First-principles data

[DFT-r2SCAN] Al4Sr6As5P3 in P1: mean distance from As to its 2 nearest neighbours = 2.499 Å
[DFT-r2SCAN] SrAs3 in C2/m: mean distance from As to its 2 nearest neighbours = 2.431 Å